Computed values

Task: estimate the result of a mean-field microkinetic model on r2SCAN+rVV10//rev-vdW-DF2 (worse than guessing on published processes) for thermal MoSi₂ ALD (MoCl₄ → SiH₄) on the Si-terminated (10-11) face of hexagonal-phase MoSi₂ (doses: 10 Pa for 2 s then 100 Pa for 10 s, with 5 s purges) (remark: this model missed its lab check; some by-products' volatility is assumed; saturation is unsure, as dense layers rebuild the surface; self-limited growth; the amount may depend on the film's assumed reach).
Answer: net per-cycle Mo growth at 400 °C 12 atoms/nm² and net per-cycle Si growth at 400 °C 25 atoms/nm²

Task: estimate the r2SCAN+rVV10 result for an antiparallel bilayer of MgBr₂ on SnSe₂ halfway between AbC AcB and AbC BaC stacking (registry given bottom first, anions in caps, strained to a shared lattice constant a) (remark: not checked against measurements).
Answer: stacking energy with respect to AbC AcB 12.46 meV per unit cell, vdW gap d_vdW (atomic plane to atomic plane) 3.399 Å and electrostatic potential of the top vacuum region relative to the bottom one 99.9 mV

Q: What does HSE06 on r2SCAN+rVV10 geometries give for layered hexagonal BeO doped with 33.3 cat% Zn, held flat (fully relaxed, single Be₃₂Zn₁₆O₄₈ SQS) (remark: this method missed its lab check)?
A: The theoretical Eg (counting any defect levels) is 4.75 eV.

Task: estimate the PW6B95-D3(BJ)//ωB97X-D3(BJ) result for the homogeneous gas-phase protolytic reaction between TiHCl₃ and H₂ producing TiH₂Cl₂ and HCl (remark: the same calculation in ωB97M-V missed its lab check on transition metals' reaction enthalpies).
Answer: enthalpy of reaction at 298 K 187.7 kJ mol⁻¹

Q: What does LAK on r2SCAN geometries give for an H atom (of a hydroxyl; nearest O at 0.993 and 1.72 Å; its O has Zn at 1.92 Å (which has 4 O), In at 2.18 Å (7 O), In at 2.57 Å (6 O)) at an O vacancy holding two H (charge +2; as one H on metal and a hydroxyl; the missing O was bonded to 1 In and 2 Zn; nearest metals Zn at 1.9 Å, Zn at 2.0 Å, In at 2.1 Å, In at 3.3 Å and Ga at 3.4 Å) in amorphous In-Ga-Zn-O (In:Ga:Zn = 3:1:2) (remark: such values missed their lab check, which had only other elements; a learned potential made the glass)?
A: The ²H quadrupolar coupling constant (C_Q) is 0.205 MHz and the ηQ is 0.08.

Task: estimate the LAK on r2SCAN geometries result for a Zn atom (bonded to 4 O and 1 H; to 4 O without the defect; 1.53 Å from the defect) at an O vacancy holding two H (charge +2; as one H on metal and a hydroxyl; the missing O was bonded to 2 Ga and 2 Zn; nearest metals Zn at 1.5 Å, Ga at 1.9 Å, Zn at 2.2 Å, Ga at 2.3 Å and Ga at 3.3 Å) in amorphous In-Ga-Zn-O (In:Ga:Zn = 1:3:2) (remark: such values missed their lab check; a learned potential made the glass).
Answer: ⁶⁷Zn quadrupole coupling C_Q (eQV_zz/h) -19.6 MHz

Task: estimate the HSE06 on r2SCAN geometries result for Zn₂SnO₄ (P₄₁₂₂) with W at 1.5×10²¹ cm⁻³ on 12.5% of Sn sites (without spin-orbit coupling, periodic arrangement of neutral dopant atoms, undoped bulk r2SCAN cell dimensions) (remark: not checked against measurements).
Answer: centroid of the majority-spin W d resonance in the conduction band, measured from the valence band maximum 5.14 eV, bottom of the majority-spin W d level in the conduction band, above the valence band edge 4.96 eV, top of the tungsten d level, majority spin, in the conduction band, above the valence band edge 5.20 eV, electron filling of the spin-majority W d-derived level in the conduction band 0.0 % and W site-projected fraction of the majority-channel W d-like CB states 73 %

Q: What does r²SCAN give for a Ti-on-B substitution in c-boron nitride (lowest-energy structure taken separately for each charge) (remark: not checked against measurements)?
A: The triply degenerate eigenvalue of the elastic dipole tensor (q = +1, EF = Ev, > 0 for dilatation of the crystal) is 27.9 eV.

Q: What does r²SCAN give for B on Si's site next to Ge on Si's site in α-quartz SiO2 (space group P3221) (net spin 1 μB at charge -2 and 0 μB at charge -3, in a metastable form at charge -2) (remark: it has rearranged away from the named sites; one charge is never the lowest (negative U); the pair isn't bound at some charges; an unsure charge correction; such values missed their lab check)?
A: The structural relaxation energy of the q = -2 state from the atomic positions of the q = -3 state is 1.24 eV, the electron–phonon coupling strength (Huang–Rhys factor) in charge state -2, from the geometry of charge state -3 is 30, the energy of the effective phonon mode at charge -2, 1D configuration coordinate for the -2/-3 transition is 33 meV, the structural relaxation energy of the q = -3 state from the atomic positions of the q = -2 state is 1.42 eV, the electron–phonon coupling strength (Huang–Rhys factor) in charge state -3, from the geometry of charge state -2 is 34 and the energy of the effective phonon mode at charge -3, 1D configuration coordinate for the -2/-3 transition is 35 meV.

Q: What does r2SCAN with semicore states give for a Zn atom (bonded to 4 O at 1.85 to 2.03 Å) in amorphous oxide of Ga and Zn in the atomic ratio 1:1 (sample 7, generated by quenching, no defect introduced) (remark: such values missed their lab check; a learned potential made the glass)?
A: The ⁶⁷Zn quadrupole coupling C_Q (eQV_zz/h) is -23.5 MHz.

Task: estimate the r2SCAN+rVV10 result for HNMe2 adsorbed on bare amorphous Al2O3 (0.90 intact molecules per nm²) (remark: one small patch, and a learned potential made the glass).
Answer: closest bonding distance of adsorbate N to surface Al 1.99 Å, largest-magnitude change in C-N bond length on adsorption (signed) 0.027 Å and largest-magnitude change in C-H bond length on adsorption (signed) -0.010 Å

Task: estimate the r²SCAN result for a Ga atom (bonded to 5 O; 3.31 Å from the defect) at interstitial H (charge -1; as H on metal; nearest metals In at 1.8 Å, Ga at 2.4 Å, Ga at 2.9 Å, In at 2.9 Å and Zn at 3.0 Å) in amorphous In-Ga-Zn-O (In:Ga:Zn = 3:2:1) (remark: not checked against measurements; a learned potential made the glass; usually not the lowest form at this charge; without the cell's charged background, about 0.2 eV higher per unit of positive charge; with the core hole its sign may differ).
Answer: Ga 1s XPS binding energy shift (initial-state approximation) referenced to the mean of all Ga sites in the defect-free film -0.40 eV and defect-induced initial-state shift in the Ga 1s binding energy of the same atom 0.04 eV

Task: estimate the r2SCAN+rVV10 result for a short-circuited Ru(0001)/Hf₀.₅Zr₀.₅O₂(111)/Ru(0001) capacitor with a polar Pca2_1 film (6 cation planes thick, ordered alloy, hcp Ru strained to fit the film, abrupt single-domain model, polarization counted from cubic fluorite, with Sn in place of all the outermost cations at its top interface, polarized toward the top interface) (remark: not checked against measurements).
Answer: n-type Schottky barrier shift at the top interface with respect to the stoichiometric case 0.10 eV

Q: What does ωB97X-D3(BJ) give for the gas-phase complex formed between MoCl₅ and CH₃C(O)OH before protolysis releases HCl and leaves Mo(CH₃C(O)O)Cl₄ (S = 1/2)?
A: The distance between the Mo and Cl atoms whose bond is broken in the reaction is 2.39 Å, the Mayer bond order for the molybdenum–chlorine bond that undergoes cleavage in the reaction is 0.88, the distance between the H and O atoms whose bond is broken in the reaction is 1.00 Å, the Mayer bond order for the hydrogen–oxygen bond that undergoes cleavage in the reaction is 0.85, the distance between the Mo and O atoms that become bonded in the reaction is 2.21 Å and the Mayer bond order (MBO) of the Mo–O bond created during the reaction is 0.33.

Task: estimate the RPBE//r2SCAN+rVV10 result for the reaction AlCl3 → AlCl2* + Cl* (dissociative adsorption) on bare wurtzite ZnO(10-10) (slab area 1.34 nm² per cell) (remark: r2SCAN+rVV10 missed its lab check on barriers).
Answer: forward barrier from the adsorbed state 0.19 eV, ΔE‡ relative to separated reactants -1.95 eV and reverse barrier 0.31 eV

Q: What does HSE06+rVV10 on r2SCAN+rVV10 geometries give for single Mo atom on freestanding 1T-HfSe₂ monolayer with two Se vacancies at nearest sites on opposite faces (remark: not checked against measurements; may not be converged; the empty opening is metastable)?
A: The Eb for penetration through the sheet, from the most stable site is 1.31 eV.

Q: What does r²SCAN give for H interstitial in amorphous In-Y-O (In:Y = 5:1) (mean value over the sites) (remark: a learned potential made the glass; not checked against measurements; the RPA puts such levels lower in energy)?
A: The E_CBM − ε(+1/-1) (hydride only for q = -1) is -1.01 eV.

Task: estimate the PBEsol on HSE06 geometries result for a complex of an O-site vacancy and an O-site vacancy in monoclinic indium gallium zinc oxide (space group P2/m) (Ga and Zn ordered in rows, charge +1, spin 1/2, on the O site with 3 In and 1 Zn at a mean 2.12 Å and the O site with 3 In and 1 Zn at a mean 2.12 Å, about C2h symmetry, nucleus: O with 1 Ga at 1.94 Å and 3 In at 2.19 to 2.24 Å, 2.19 Å from the atom with the most spin, mean of 4 alike) (remark: this charge is never the stable one).
Answer: isotropic hyperfine parameter a for ¹⁷O -23.6 MHz, anisotropic part b of the ¹⁷O hyperfine interaction (A∥ = a_iso + 2b) -1.91 MHz, e²qQ/h for ¹⁷O -1.53 MHz and local spin population from Voronoi analysis 0.018 electrons

Task: estimate the rev-vdW-DF2//r2SCAN+rVV10 result for the removal of one surface atom as SiI2(g) on originally adsorbate-free Si(100) with buckled dimer rows in p(2×2) order, with 8.5 I nm⁻² added by adsorption (1.18 nm^2 surface supercell) (remark: not checked against measurements; a rebuilt layer, which a real surface needn't reach; an upper bound).
Answer: removal energy at the easiest site found, with any ligands taken from the surface 0.74 eV

Q: What does r2SCAN+rVV10 give for SiH₂Cl₂ on GaN(0001) covered by Cl at three-quarters of a monolayer, counted per top Ga atom (0.95 intact molecules per nm²) (remark: the slab has an unscreened polarization field)?
A: The net atoms-in-molecules (Bader) charge on the adsorbate is 0.00 e and the adsorption-induced vacuum level shift is -0.12 eV.

Q: What does r²SCAN give for interstitial F in Ni2Al3 (space group P-3m1) (most stable site, F next to 2 Al, host Ni displaced off the lattice sites) (remark: rough, from a coarse k-mesh)?
A: The Ω_rel is 5.9 Å3.

Task: estimate the r2SCAN+rVV10 on rev-vdW-DF2 geometries result for an ordered monolayer of the amine C18H39N (R-NH2 → RNH2*, R = octadecyl) on Rh(111) (clean surface) (coverage 4.6 molecules nm⁻², 2 per surface cell) (remark: not checked against measurements).
Answer: monolayer formation energy per molecule from the uncoated substrate and the vapor (negative values favorable) -2.64 eV and substrate workfunction (WF) before SAM deposition 5.25 eV

Q: What does r²SCAN give for an O atom (bonded to 1 In and 3 Zn; 3.77 Å from the defect) at an O vacancy holding one H (charge -1; as H on metal; the missing O was bonded to 2 In and 2 Zn; nearest metals Zn at 1.9 Å, In at 1.9 Å, Zn at 2.4 Å, In at 2.6 Å and Zn at 3.0 Å) in amorphous In-Zn oxide (In:Zn = 1:2) (remark: not checked against measurements; a learned potential made the glass; it may ionize in a larger cell; metals trap two of the electrons, and in HSE06 such forms are almost never as stable as charge +1; without the cell's charged background, about 0.2 eV higher per unit of positive charge; with the core hole its sign may differ)?
A: The O 1s XPS binding energy shift (initial-state approximation) referenced to the mean of all O sites in the defect-free film is -0.24 eV and the defect-induced initial-state shift in the O 1s binding energy of the same atom is -0.25 eV.

Task: estimate the r²SCAN result for wurtzite GaN with Sr on 8.33% of the cation sites and Zr on 8.33% of the cation sites (stress-free, one quasi-random Ga40Sr4Zr4N48 cell, single domain) (remark: not checked against measurements).
Answer: C11 282 GPa, C12 126 GPa, C13 101 GPa, C33 291 GPa and C44 76 GPa

Task: estimate the optB88-vdW//rev-vdW-DF2 result for the reaction CoCp(CO)2* → Co(CO)2* + (Cp)* on Co/Si-terminated CoSi(100) precovered with 6.4 Cl per nm² (cell cross-section 1.56 nm^2) (remark: the same calculation in rev-vdW-DF2 missed its lab check on clean surfaces' barriers; the surface itself rearranges; the layer rearranges into a higher form than its reference, and a lower one may exist; DFT didn't follow the whole path).
Answer: reaction barrier measured from the adsorbed reactant 1.55 eV

Q: What does r2SCAN on r2SCAN+rVV10 geometries give for O-substituted 2H-MoSe₂ (P63/mmc, 1% of Se replaced, N_O = 3.2×10²⁰ cm⁻³) (bulk layered material, ordered neutral dopants, lattice constants fixed at pristine r2SCAN+rVV10 values, SOC neglected) (remark: not checked against measurements)?
A: The ΔEV on doping (host-core aligned) is 0.020 eV, the unfolded spectral weight of the valence band maximum is 98 %, the O contribution to the valence band maximum is 0.7 %, the CBM shift upon doping, with host-core alignment is 0.016 eV, the CBM spectral weight is 96 % and the oxygen character of the conduction band edge is 0.1 %.

Task: estimate the r2SCAN with HSE06 band edges result for C at an interstitial site in luzonite-type Ga₃AlAs₄ (ordered phase of the alloy) (remark: a lower state may be missing).
Answer: maximum stable charge state 1 e and lowest value of q among the stable charge states -1 e

Task: estimate the PBEsol on r2SCAN geometries result for a recoiling S atom in MoS2 (2H polytype, bonded to 3 Mo, 150-atom cell at 0 K, at r2SCAN+rVV10's lattice, kicked along [-1 0.04 0.96 0.42], 4° from pointing at a bonded neighbour, on a line that passes 0.2 Å from the Mo atom 2.4 Å ahead, one trajectory after a recoil of 24.8 eV) (remark: not checked against measurements).
Answer: max. PE over trajectory frames (perfect lattice taken as zero) 18.25 eV

Q: What does r²SCAN give for an O atom (bonded to 2 In and 1 Ga; 3.57 Å from the defect) at interstitial H (charge +1; as a hydroxyl; nearest metals In at 2.8 Å, Zn at 2.8 Å, In at 2.9 Å, Ga at 3.4 Å and In at 3.7 Å) in amorphous In-Ga-Zn oxide (In:Ga:Zn = 10:1:1) (remark: not checked against measurements; a learned potential made the glass; includes a lasting rearrangement of the glass; without the cell's charged background, about 0.2 eV higher per unit of positive charge; with the core hole its sign may differ)?
A: The O 1s XPS binding energy shift (initial-state approximation) referenced to the mean of all O sites in the defect-free film is 0.29 eV and the defect-induced initial-state shift in the O 1s binding energy of the same atom is -0.10 eV.

Task: estimate the HSE result for W on Ga's site with added H near the interface of amorphous HfO2 on amorphous InGaZnO4 (1.4 Å into the amorphous InGaZnO4 from interface 1) (remark: one site in one model; this method missed its lab check).
Answer: Fermi contact coupling of 183W at the atom carrying the most spin, charge state 0 -155.6 MHz

Q: What does rev-vdW-DF2 give for Ni(111) with adsorbed cyclo-C(CH₃)(NCH₃)N(CH₃)Si (remark: this method missed its lab check; a bond is so stretched that an adsorbate may be little more than its pieces; some starts fell apart, so it may be short-lived)?
A: The ΔEf [CH₄(g)/NH₃(g)/SiH₄(g)/H₂(g) reference] is 2.74 eV.

Q: What does PBEsol ΔSCF on HSE06 geometries give for an In atom (bonded to 5 O at 2.07 to 2.19 Å; 2.7 Å from the defect's centre; 6.1 Å into the amorphous InGaZnO4 from the interface) at an O vacancy with added 2 H (charge +4; 6.3 Å into the amorphous InGaZnO4 from the interface) in a stack of amorphous Al2O3 on amorphous InGaZnO4 (remark: atoms' shifts narrowly missed their lab check; one small model of the interface; includes a wider rearrangement of the stack; an unsure alignment; the passivant doesn't stay bonded at the defect)?
A: The In 3d chemical shift relative to the same atom in the absence of the defect is 0.60 eV, the In 3d binding-energy shift excluding final-state screening, vs. the same atom with no defect is 0.61 eV and the core-hole screening contribution to the In 3d shift with respect to the same atom in the absence of the defect is -0.01 eV.